DFT results

According to r2SCAN+rVV10 shifted to the HSE06 gap, monoclinic C₁₃H₁₀I₂N₂O (C2/c) has a photon energy at which the direct absorption coefficient reaches 1 μm⁻¹ of 4.30 eV, a computed absorption onset energy minus bandgap of 0.11 eV, a photon energy at which the direct absorption coefficient reaches 10 μm⁻¹ of 4.37 eV, an absorption coefficient at 589 nm from direct transitions of 0.00 per μm and an ideal solar conversion efficiency of a 0.5 micron thick PV cell without phonon-assisted absorption of 0.0 %.